cubic Al2Ca [Fd-3m], Al-on-Ca antisite (Al_Ca) by r²SCAN + dilute-defect thermodynamics with r²SCAN vibrations (remark: not checked against measurements) => log10 of the equilibrium concentration per lattice site at 400 °C (stoichiometric crystal) -9.5, log10 of the equilibrium concentration per lattice site at 400 °C (0.2 at.% excess Al) -2.7, log10 of the equilibrium concentration per lattice site at 400 °C (0.2 at.% excess Ca) -19.1
Hf2Si [I4/mcm], Hf on Si's site by RPBE + dilute-defect thermodynamics with r²SCAN vibrations (remark: not checked against measurements) => log10 of the equilibrium concentration per lattice site at 400 °C (stoichiometric crystal) -24.6, log10 of the equilibrium concentration per lattice site at 400 °C (0.2 at.% excess Hf) -2.9, log10 of the equilibrium concentration per lattice site at 400 °C (0.2 at.% excess Si) -39.4
Cu2Al3 [P-3m1], Al vacancy, site of multiplicity 2 and symmetry 3m. by PBEsol + dilute-defect thermodynamics with r²SCAN vibrations (remark: the same calculation in r2SCAN missed its lab check on diffusion in compounds) => log10 of the equilibrium concentration per lattice site at 400 °C (stoichiometric crystal) -6.4, log10 of the equilibrium concentration per lattice site at 400 °C (0.2 at.% excess Al) -6.4, log10 of the equilibrium concentration per lattice site at 400 °C (0.2 at.% excess Cu) -6.4
Ta2Si [I4/mcm], Si vacancy by r²SCAN + dilute-defect thermodynamics with r²SCAN vibrations (remark: this method missed its lab check on diffusion in compounds) => log10 of the equilibrium concentration per lattice site at 400 °C (stoichiometric crystal) -18.9, log10 of the equilibrium concentration per lattice site at 400 °C (0.2 at.% excess Si) -29.7, log10 of the equilibrium concentration per lattice site at 400 °C (0.2 at.% excess Ta) -4.0
cubic Zr3Al [Pm-3m], Al-on-Zr antisite (Al_Zr) by r²SCAN + dilute-defect thermodynamics with r²SCAN vibrations (remark: not checked against measurements) => log10 of the equilibrium concentration per lattice site at 400 °C (stoichiometric crystal) -5.7, log10 of the equilibrium concentration per lattice site at 400 °C (0.2 at.% excess Al) -2.7, log10 of the equilibrium concentration per lattice site at 400 °C (0.2 at.% excess Zr) -8.6
hexagonal Zr4Al3 [P6/mmm], Zr vacancy (V_Zr), site of multiplicity 2 and symmetry 6mm by RPBE + dilute-defect thermodynamics with r²SCAN vibrations (remark: the same calculation in r2SCAN missed its lab check on diffusion in compounds) => log10 of the equilibrium concentration per lattice site at 400 °C (stoichiometric crystal) -14.5, log10 of the equilibrium concentration per lattice site at 400 °C (0.2 at.% excess Al) -11.5, log10 of the equilibrium concentration per lattice site at 400 °C (0.2 at.% excess Zr) -17.5
orthorhombic CaSi [Cmcm], native Ca interstitial (Ca_i), in an open site, not as a dumbbell, lowest such form found by PBEsol + dilute-defect thermodynamics with r²SCAN vibrations (remark: not checked against measurements) => log10 of the equilibrium concentration per lattice site at 400 °C (stoichiometric crystal) -25.3, log10 of the equilibrium concentration per lattice site at 400 °C (0.2 at.% excess Ca) -16.4, log10 of the equilibrium concentration per lattice site at 400 °C (0.2 at.% excess Si) -30.4
tetragonal Pt2Si [I4/mmm], Pt-on-Si antisite (Pt_Si) by RPBE + dilute-defect thermodynamics with r²SCAN vibrations (remark: not checked against measurements) => log10 of the equilibrium concentration per lattice site at 400 °C (stoichiometric crystal) -18.2, log10 of the equilibrium concentration per lattice site at 400 °C (0.2 at.% excess Pt) -9.3, log10 of the equilibrium concentration per lattice site at 400 °C (0.2 at.% excess Si) -34.1
orthorhombic Ru2Si [Pnma], Ru-on-Si antisite (Ru_Si) by RPBE + dilute-defect thermodynamics with r²SCAN vibrations (remark: not checked against measurements) => log10 of the equilibrium concentration per lattice site at 400 °C (stoichiometric crystal) -7.1, log10 of the equilibrium concentration per lattice site at 400 °C (0.2 at.% excess Ru) -2.7, log10 of the equilibrium concentration per lattice site at 400 °C (0.2 at.% excess Si) -11.4
PdSi [Pnma], interstitial Si, in an open site, not as a dumbbell, lowest such form found by PBEsol + dilute-defect thermodynamics with r²SCAN vibrations (remark: not checked against measurements) => log10 of the equilibrium concentration per lattice site at 400 °C (stoichiometric crystal) -21.5, log10 of the equilibrium concentration per lattice site at 400 °C (0.2 at.% excess Pd) -25.9, log10 of the equilibrium concentration per lattice site at 400 °C (0.2 at.% excess Si) -17.4
Al3Zr [I4/mmm], Zr on Al's site, site of multiplicity 4 and symmetry -4m2, D023 structure by r²SCAN + dilute-defect thermodynamics with r²SCAN vibrations (remark: not checked against measurements) => log10 of the equilibrium concentration per lattice site at 400 °C (stoichiometric crystal) -14.6, log10 of the equilibrium concentration per lattice site at 400 °C (0.2 at.% excess Al) -26.1, log10 of the equilibrium concentration per lattice site at 400 °C (0.2 at.% excess Zr) -5.2
Ru [P63/mmc], Ru vacancy by RPBE + dilute-defect thermodynamics with r²SCAN vibrations (remark: the same calculation in r2SCAN missed its lab check on diffusion in compounds, but not in pure metals) => log10 of the equilibrium concentration per lattice site at 400 °C -19.0